Computed values

According to DFT (PBEsol), Hf7Mn2 (C2/m, monoclinic) has a DOS near EF (about ±0.2 eV) of 0.777 states/eV per atom. At the HSE06 hybrid DFT level, CaMn2O3 (Cmmm, orthorhombic) shows a DOS near EF (about ±0.2 eV) of 0.139 states/eV per atom, an electron spin polarization in an energy window around EF of -36.58 % and a highest spin moment of any atom of 3.979 Bohr magnetons.